Simulation summary

crystal  system  method  remark  smaller reactive H-O separation at the transition state [Å]  longer reacting H–O bond distance at the saddle point [Å]  reacting Ru–O bond distance at the saddle point [Å]
a-SiO2 with a surface OH coverage of 4.1 per nm²  reaction O-H* + RuO4 → O-RuO3(OH)* at a full inhibitor layer of acetic acid (bound by AcOH + OH* → C2H3O2* + H2O; 3.4 per nm²), less one molecule per cell,, 1.45 nm² cell  r2SCAN+rVV10  one patch of a glass that a learned potential made; the slab has a lower form  1.10  1.36  2.24